HfTiGe (space group P31m), neutral Ti vacancy, 27-atom cell, from the pure elements by SCAN+rVV10 (remark: doubtful: it includes the strain energy of another functional's geometry) -> formation energy 3.05 eV
La2Ir4Sn3Ge (space group P-4m2), neutral antisite Sn on the Ir sublattice (site 1 of 3), 30-atom simulation cell, with respect to the elemental phases by r2SCAN -> formation energy 1.32 eV